First-principles data

Formula & Space group & Case & Theory & Remark & log10 of the oxygen solubility (atoms per host atom) at 100 °C & log10 of the oxygen solubility (atoms per host atom) at 400 °C & log10 of the oxygen solubility (atoms per host atom) at 800 °C \\
\hline
ditantalum carbide & P$\bar{3}$m1 & O$_{i}$ defect, in 1 bar H$_2$O + 1 bar H$_2$, provided no compound precipitates & PBEsol on rescaled r2SCAN geometries & not checked against measurements & -2.9 & -2.8 & -2.5 \\